Relaxed structures from a DFT study of Ta on Si's site at the perfect screw dislocation in SiC (F-43m)

They can include metastable forms and reference structures, such as a clean host or a free molecule. Learned potentials proposed many of the starting structures, and made any amorphous part.

The defect in the dipole's cell (C288Si287Ta, charge -1), relaxed in r2SCAN:
576
Lattice="16.3671 -15.1168 1.5399 15.8743 15.1168 -1.5401 0 0 12.3218" pbc="T T T"
Si 23.151 7.879 -0.736
C 10.641 7.189 -0.575
C 21.36 7.277 -0.584
Si 10.643 5.305 -0.524
Si 12.424 7.826 -0.469
Si 19.551 10.425 -0.455
C 14.236 4.705 -0.387
C 19.582 4.758 -0.439
Si 16.011 5.355 -0.381
C 16.001 7.242 -0.413
Si 17.78 7.89 -0.439
C 12.422 9.709 -0.44
C 17.771 9.778 -0.396
Si 14.194 10.363 -0.367
Si 14.263 2.819 -0.278
C 14.175 12.248 -0.254
Si 15.937 12.909 -0.22
C 10.923 -0.392 0.048
Si 31.34 0.304 0.022
C 15.881 14.795 -0.022
Si 4.422 0.368 0.072
C 19.77 -2.813 0.303
Si 10.879 -2.279 0.298
C 4.373 2.249 0.301
Si 21.544 -2.167 0.356
Si 27.688 2.813 0.36
C 9.129 -2.986 0.528
Si 6.147 2.868 0.505
Si 9.095 -4.813 0.608
C 25.88 2.308 0.551
C 6.143 4.755 0.582
C 23.402 -5.344 0.658
Si 24.059 5.369 0.725
Si 7.938 5.34 0.811
C 7.943 7.229 0.765
C 24.062 7.25 0.755
C 7.283 -5.356 0.85
Si 25.187 -4.735 0.888
C 22.26 4.789 0.93
Si 9.736 7.831 0.917
C 25.167 -2.789 0.955
Si 22.254 2.926 1.001
Si 20.464 7.908 0.993
C 20.46 9.799 1.04
Si 5.421 -2.135 1.149
C 8.27 -0.459 1.123
C 9.804 2.145 1.071
C 11.552 4.684 1.06
Si 13.332 5.323 1.127
Si 18.686 5.381 1.11
C 13.324 7.21 1.089
C 18.68 7.27 1.085
Si 15.102 7.858 1.127
Si 11.523 10.338 1.084
C 3.65 -2.799 1.207
Si 26.966 -2.258 1.207
C 20.492 2.251 1.21
Si 11.576 2.795 1.173
C 16.91 4.735 1.169
C 15.092 9.744 1.165
Si 16.867 10.395 1.17
C 15.164 2.193 1.299
Si 16.93 2.847 1.275
C 16.838 12.282 1.285
Si 20.491 0.361 1.443
C 18.755 -0.293 1.527
Si 9.948 0.266 1.461
Si 15.226 0.306 1.504
C 13.474 -0.351 1.553
C 26.924 -0.387 1.577
C 5.317 -0.255 1.58
Si 1.752 0.338 1.554
Si 28.686 0.297 1.57
Si 13.521 -2.236 1.747
C 15.409 -12.924 1.759
Si 17.175 -12.268 1.778
C 17.086 -2.833 1.764
Si 18.851 -2.176 1.777
C 28.609 2.178 1.835
Si 3.475 2.875 1.844
C 17.156 -10.381 1.884
Si 13.584 -9.779 1.927
Si 18.931 -9.734 1.943
Si 15.35 -7.252 1.924
C 15.34 -5.368 1.884
Si 17.114 -4.719 1.88
C 11.757 -2.886 1.854
C 11.807 -10.41 2
C 13.573 -7.895 1.963
C 18.928 -7.847 1.967
C 20.709 -5.318 2.01
Si 11.767 -4.768 1.962
C 22.511 -2.792 2.039
Si 8.183 -2.247 2.014
Si 9.986 -7.275 2.133
Si 20.71 -7.208 2.061
C 9.986 -5.399 2.129
Si 22.5 -4.694 2.137
Si 6.998 0.445 2.109
C 7.053 2.309 2.098
Si 24.966 2.876 2.162
C 24.968 4.749 2.213
Si 23.153 7.891 2.349
C 8.858 4.697 2.424
C 26.106 -5.402 2.451
Si 6.378 -4.691 2.452
C 6.385 -2.79 2.546
Si 23.123 0.462 2.493
C 23.172 2.32 2.501
Si 8.86 2.805 2.492
Si 21.361 5.398 2.51
C 10.637 7.206 2.504
C 21.362 7.281 2.501
Si 24.306 -2.235 2.556
C 19.582 4.761 2.643
Si 10.645 5.315 2.555
Si 12.423 7.832 2.61
Si 17.779 7.887 2.642
C 12.416 9.718 2.638
Si 19.549 10.42 2.625
C 27.884 -2.896 2.732
Si 19.593 2.877 2.747
C 14.232 4.7 2.693
Si 16.009 5.351 2.7
C 16 7.238 2.667
C 17.77 9.774 2.683
Si 14.192 10.366 2.713
Si 2.729 -2.177 2.812
Si 29.647 -2.235 2.843
C 12.48 2.159 2.776
C 17.828 2.225 2.835
Si 14.255 2.812 2.803
C 14.169 12.253 2.827
Si 15.934 12.91 2.863
C 21.445 -0.253 3.004
Si 12.535 0.278 3.042
Si 17.871 0.338 3.033
C 10.731 -0.375 3.132
C 2.631 -0.294 3.062
C 16.126 -0.322 3.071
C 29.614 -0.347 3.052
Si 31.358 0.309 3.093
Si 4.366 0.359 3.144
C 15.875 14.796 3.066
Si 26.077 0.289 3.174
C 18.077 -12.892 3.296
Si 14.506 -12.292 3.336
C 14.422 -2.864 3.303
Si 16.183 -2.207 3.269
C 14.484 -10.405 3.442
Si 16.258 -9.758 3.434
C 18.02 -5.337 3.447
Si 14.442 -4.748 3.416
C 19.774 -2.799 3.382
Si 10.836 -2.25 3.378
Si 21.545 -2.137 3.436
C 4.371 2.25 3.382
Si 27.698 2.808 3.438
C 19.829 -10.358 3.49
C 16.25 -7.872 3.464
Si 12.673 -7.276 3.521
Si 18.028 -7.225 3.491
C 12.669 -5.395 3.488
Si 19.799 -4.691 3.505
C 24.398 -0.45 3.465
Si 10.893 -9.786 3.59
Si 21.609 -9.727 3.627
C 10.892 -7.909 3.63
C 21.609 -7.846 3.634
C 9.046 -2.815 3.605
C 25.922 2.167 3.557
Si 6.136 2.923 3.595
C 23.407 -5.363 3.739
Si 9.066 -4.736 3.687
C 6.139 4.782 3.669
Si 23.401 -7.247 3.79
Si 24.054 5.367 3.805
C 7.944 7.23 3.848
C 24.058 7.25 3.838
C 7.278 -5.336 3.934
Si 7.941 5.344 3.894
Si 25.217 -4.815 3.972
C 25.25 -2.984 4.042
C 22.261 4.764 4.017
Si 9.737 7.827 4.016
Si 22.262 2.877 4.09
C 11.546 4.673 4.14
Si 20.459 7.907 4.075
C 20.453 9.792 4.123
Si 5.423 -2.157 4.229
C 9.784 2.117 4.174
C 16.908 4.735 4.249
Si 13.329 5.318 4.206
Si 18.683 5.381 4.191
C 13.322 7.205 4.166
C 18.677 7.268 4.166
Si 15.101 7.856 4.206
C 15.093 9.744 4.242
Si 11.52 10.334 4.174
Si 16.868 10.396 4.249
C 3.65 -2.81 4.286
Si 27.002 -2.277 4.286
C 20.49 2.251 4.29
Si 11.566 2.779 4.26
C 15.163 2.192 4.377
Si 16.928 2.847 4.354
C 16.842 12.284 4.364
Si 20.536 0.368 4.511
C 13.47 -0.354 4.601
C 27.048 -0.388 4.571
C 5.259 -0.29 4.637
C 18.776 -0.287 4.599
Si 1.754 0.338 4.647
Si 15.22 0.304 4.567
Si 28.744 0.281 4.643
Si 6.979 0.418 4.624
Si 9.902 0.24 4.72
C 15.415 -12.921 4.837
C 17.088 -2.832 4.846
Si 13.516 -2.24 4.815
Si 17.179 -12.267 4.858
C 11.752 -2.893 4.911
Si 18.853 -2.171 4.857
C 28.621 2.166 4.909
Si 3.474 2.874 4.928
C 17.157 -10.381 4.964
Si 13.581 -9.784 5.009
Si 18.932 -9.736 5.023
C 13.571 -7.899 5.045
C 18.926 -7.851 5.047
Si 15.35 -7.254 5.005
C 15.34 -5.368 4.967
Si 11.764 -4.774 5.031
Si 17.114 -4.718 4.962
C 11.8 -10.423 5.083
Si 20.707 -7.216 5.14
C 20.701 -5.331 5.088
C 22.488 -2.825 5.096
C 24.379 -0.467 5.14
Si 9.982 -7.278 5.197
C 9.982 -5.401 5.179
Si 22.488 -4.713 5.208
C 7.042 2.24 5.156
Si 24.956 2.81 5.211
Si 8.175 -2.299 5.272
C 24.966 4.704 5.271
Si 23.151 7.88 5.43
Si 6.367 -4.705 5.543
Si 24.294 -2.302 5.462
C 8.849 4.688 5.503
C 26.106 -5.411 5.562
C 6.366 -2.818 5.649
C 8.262 -0.469 5.609
C 23.157 2.251 5.596
Si 8.84 2.796 5.571
Si 10.643 5.302 5.636
Si 21.357 5.4 5.581
C 10.641 7.184 5.584
C 21.358 7.279 5.579
C 19.58 4.759 5.723
C 16 7.241 5.748
Si 12.424 7.822 5.689
Si 17.779 7.89 5.723
C 12.423 9.703 5.714
Si 19.55 10.425 5.707
C 27.877 -2.901 5.828
Si 19.591 2.874 5.825
C 14.235 4.705 5.774
Si 16.01 5.354 5.781
C 17.77 9.778 5.765
Si 14.194 10.36 5.792
Si 2.735 -2.172 5.892
Si 29.64 -2.242 5.934
C 12.498 2.163 5.857
C 17.825 2.224 5.915
Si 14.262 2.819 5.883
C 14.176 12.245 5.906
Si 15.937 12.907 5.942
Si 26.021 0.242 6.044
C 2.663 -0.288 6.148
C 16.111 -0.322 6.148
C 21.366 -0.296 6.097
Si 12.618 0.278 6.12
Si 17.866 0.337 6.102
Si 23.083 0.424 6.111
C 15.882 14.792 6.141
C 10.922 -0.392 6.209
C 29.6 -0.357 6.155
Si 31.347 0.304 6.187
Si 4.423 0.368 6.234
Si 16.176 -2.207 6.347
C 18.075 -12.892 6.379
Si 14.51 -12.294 6.416
C 14.411 -2.862 6.382
C 14.483 -10.409 6.523
Si 16.257 -9.761 6.514
C 16.248 -7.875 6.545
C 18.016 -5.344 6.527
Si 14.436 -4.748 6.496
C 19.767 -2.814 6.462
Si 10.879 -2.28 6.46
Si 21.538 -2.164 6.512
C 4.373 2.248 6.463
Si 27.684 2.781 6.506
C 19.828 -10.358 6.573
Si 12.666 -7.278 6.601
Si 18.025 -7.229 6.571
C 12.659 -5.393 6.569
Si 19.794 -4.702 6.585
C 25.899 2.116 6.608
Si 10.885 -9.797 6.667
Si 21.607 -9.722 6.718
C 10.881 -7.908 6.709
C 21.608 -7.841 6.719
C 9.129 -2.986 6.691
Si 6.147 2.866 6.666
C 6.142 4.752 6.743
C 23.4 -5.352 6.818
Si 9.095 -4.813 6.771
Si 23.402 -7.243 6.872
Si 24.063 5.348 6.877
C 7.941 7.223 6.925
C 24.064 7.236 6.916
C 7.282 -5.355 7.016
Si 7.937 5.336 6.972
Si 25.187 -4.754 7.053
C 25.17 -2.835 7.116
C 22.258 4.787 7.09
Si 9.736 7.821 7.079
C 9.804 2.145 7.232
Si 22.255 2.927 7.159
C 11.551 4.683 7.222
C 13.323 7.209 7.249
C 18.679 7.27 7.247
Si 20.462 7.908 7.154
C 20.459 9.8 7.202
Si 11.521 10.324 7.237
Si 5.421 -2.135 7.311
C 8.269 -0.459 7.285
Si 11.575 2.794 7.334
C 16.908 4.735 7.33
Si 13.331 5.323 7.288
Si 18.684 5.382 7.272
Si 15.101 7.857 7.289
C 15.091 9.743 7.326
Si 16.865 10.394 7.331
C 3.649 -2.8 7.369
Si 26.96 -2.265 7.359
C 20.491 2.248 7.369
Si 16.929 2.847 7.437
C 16.837 12.281 7.447
C 15.163 2.192 7.461
C 26.863 -0.388 7.608
Si 9.948 0.266 7.623
Si 20.477 0.354 7.596
C 13.473 -0.352 7.715
C 5.317 -0.255 7.742
C 18.744 -0.296 7.685
Si 1.752 0.337 7.717
Si 15.225 0.305 7.666
Si 28.658 0.273 7.712
C 15.41 -12.925 7.921
Si 17.176 -12.269 7.94
C 17.082 -2.837 7.924
Si 13.52 -2.238 7.908
Si 18.845 -2.18 7.936
C 17.154 -10.382 8.045
C 15.336 -5.373 8.045
Si 17.11 -4.723 8.041
C 11.756 -2.889 8.015
C 28.597 2.157 7.989
Si 3.474 2.873 8.006
Si 13.574 -9.795 8.088
Si 18.929 -9.737 8.104
C 13.566 -7.907 8.123
C 18.924 -7.851 8.128
Si 15.345 -7.259 8.084
Si 11.766 -4.772 8.123
C 11.79 -10.442 8.158
Si 20.706 -7.213 8.222
C 20.701 -5.326 8.17
C 22.495 -2.809 8.189
Si 8.182 -2.247 8.176
Si 9.984 -7.283 8.294
C 9.985 -5.404 8.29
Si 22.49 -4.707 8.294
Si 6.998 0.445 8.271
C 7.053 2.308 8.259
Si 24.975 2.794 8.301
C 24.979 4.69 8.35
Si 23.154 7.886 8.505
C 26.105 -5.42 8.612
Si 6.377 -4.691 8.614
Si 23.095 0.442 8.574
C 8.858 4.696 8.586
C 6.384 -2.79 8.708
Si 24.289 -2.275 8.682
C 23.169 2.304 8.657
Si 8.86 2.804 8.653
Si 10.645 5.313 8.718
Si 21.361 5.397 8.668
C 10.636 7.203 8.667
C 21.361 7.28 8.662
C 19.582 4.76 8.804
C 15.999 7.238 8.829
Si 12.421 7.831 8.772
Si 17.778 7.887 8.803
C 12.414 9.715 8.8
C 17.769 9.774 8.845
Si 19.548 10.42 8.787
C 27.882 -2.921 8.875
C 12.48 2.159 8.938
Si 19.595 2.874 8.907
C 14.231 4.7 8.854
Si 16.008 5.351 8.861
Si 14.189 10.364 8.874
Si 2.728 -2.178 8.973
Si 29.638 -2.245 9
C 17.829 2.224 8.997
Si 14.255 2.812 8.965
C 14.164 12.251 8.988
Si 15.929 12.909 9.024
C 29.595 -0.358 9.201
C 2.63 -0.295 9.224
C 16.126 -0.323 9.234
C 21.431 -0.264 9.156
Si 12.535 0.277 9.204
Si 17.871 0.337 9.195
Si 31.344 0.303 9.249
C 15.867 14.795 9.224
C 10.732 -0.376 9.294
Si 26.059 0.222 9.267
Si 4.365 0.359 9.306
Si 16.182 -2.209 9.43
C 18.075 -12.894 9.458
Si 14.497 -12.304 9.496
C 14.421 -2.867 9.464
C 19.766 -2.806 9.54
Si 10.836 -2.251 9.539
C 24.365 -0.499 9.491
C 4.371 2.249 9.544
C 14.475 -10.415 9.603
Si 16.252 -9.764 9.595
C 16.244 -7.877 9.625
C 12.667 -5.401 9.649
C 18.014 -5.343 9.608
Si 14.44 -4.752 9.577
Si 21.537 -2.147 9.59
Si 27.692 2.787 9.601
C 19.827 -10.361 9.652
Si 10.891 -9.807 9.746
Si 12.67 -7.285 9.682
Si 18.023 -7.23 9.652
Si 19.793 -4.698 9.666
C 25.919 2.114 9.737
Si 21.606 -9.731 9.788
C 10.889 -7.925 9.789
C 21.605 -7.852 9.795
Si 9.065 -4.739 9.847
C 9.046 -2.816 9.766
Si 6.136 2.922 9.757
C 6.138 4.782 9.831
Si 23.396 -7.255 9.95
C 23.398 -5.375 9.898
Si 24.055 5.354 9.949
C 7.943 7.23 10.009
C 24.061 7.239 9.988
C 7.278 -5.34 10.093
Si 25.208 -4.832 10.129
Si 7.941 5.344 10.055
C 25.232 -3.009 10.184
Si 22.265 2.872 10.243
C 22.264 4.759 10.173
Si 9.736 7.828 10.178
Si 20.459 7.906 10.235
C 9.784 2.117 10.335
C 11.546 4.673 10.302
C 13.321 7.207 10.329
C 18.677 7.267 10.327
C 20.453 9.792 10.284
Si 11.519 10.331 10.338
C 3.649 -2.81 10.447
Si 26.993 -2.33 10.419
Si 5.423 -2.157 10.389
C 20.495 2.247 10.449
Si 11.566 2.779 10.422
C 16.908 4.734 10.41
Si 13.329 5.319 10.369
Si 18.684 5.38 10.352
Si 15.101 7.857 10.368
C 15.092 9.744 10.404
Si 16.867 10.396 10.41
C 15.164 2.192 10.538
Si 16.93 2.847 10.516
C 16.841 12.284 10.524
C 27.046 -0.485 10.642
Si 15.222 0.304 10.729
Si 20.543 0.364 10.668
C 13.472 -0.355 10.763
C 5.259 -0.29 10.799
C 18.783 -0.289 10.764
Si 1.749 0.337 10.807
Si 28.713 0.265 10.798
Si 6.979 0.418 10.785
Si 9.902 0.24 10.88
C 15.407 -12.928 10.998
Si 17.174 -12.271 11.019
C 17.088 -2.833 11.008
Si 13.516 -2.24 10.976
Si 18.854 -2.174 11.018
C 17.153 -10.385 11.125
C 15.338 -5.371 11.128
Si 17.113 -4.72 11.123
C 11.752 -2.894 11.072
C 24.278 -0.508 11.099
C 28.608 2.161 11.074
Si 3.473 2.874 11.089
C 11.793 -10.436 11.245
Si 13.575 -9.793 11.171
Si 18.928 -9.739 11.184
C 13.568 -7.904 11.206
C 18.922 -7.855 11.208
Si 15.347 -7.257 11.166
C 20.694 -5.339 11.249
Si 11.764 -4.775 11.191
Si 20.703 -7.222 11.3
C 9.982 -5.404 11.338
C 22.468 -2.848 11.255
C 7.042 2.24 11.317
Si 9.983 -7.283 11.354
Si 22.479 -4.724 11.368
Si 8.175 -2.299 11.433
Si 24.939 2.854 11.4
C 24.966 4.731 11.43
Si 24.268 -2.301 11.581
C 26.103 -5.409 11.724
Si 6.367 -4.706 11.701
Si 8.84 2.797 11.732
C 8.849 4.69 11.665
Si 21.36 5.397 11.74
C 6.366 -2.819 11.809
C 8.262 -0.47 11.77
C 23.153 2.256 11.759
C 27.872 -2.907 11.992
C 12.498 2.163 12.018
Si 19.594 2.873 11.985
Si 2.734 -2.172 12.052
Si 29.635 -2.244 12.094
C 17.828 2.224 12.076
Si 23.103 0.411 12.206
C 29.588 -0.357 12.314
C 2.66 -0.287 12.307
C 16.115 -0.321 12.31
C 21.382 -0.296 12.273
Si 12.618 0.278 12.281
Si 17.872 0.337 12.266
Ta 25.931 0.309 12.254
C 18.073 -12.893 12.539
C 14.413 -2.861 12.543
Si 16.178 -2.206 12.509
Si 14.503 -12.298 12.577
C 14.481 -10.41 12.685
C 19.828 -10.357 12.733
Si 16.256 -9.762 12.675
C 16.248 -7.876 12.706
Si 18.025 -7.229 12.732
C 12.661 -5.39 12.73
C 18.016 -5.343 12.689
Si 14.437 -4.746 12.658
Si 19.795 -4.701 12.746
Si 10.892 -9.788 12.829
Si 12.668 -7.274 12.763
Si 21.608 -9.72 12.879
C 10.882 -7.901 12.869
C 21.609 -7.838 12.88
Si 23.404 -7.238 13.034
